Calculated properties

## L12 TaIr3 [Pm-3m, no. 221], (100) facet, TaIr termination above 2 Ir and, on the other side, 2 Ir termination above TaIr
r²SCAN results
surface energy γ̄ (mean of top and bottom surfaces): 3.57 J/m^2
average tensile surface stress (τ11 + τ22)/2: 3.4 N/m

## YTe3 [Cmcm, no. 63], (010) facet, 2 Te termination above Y
r²SCAN+rVV10 results
outward relaxation of surface Te atoms relative to the slab center: 0.01 angstrom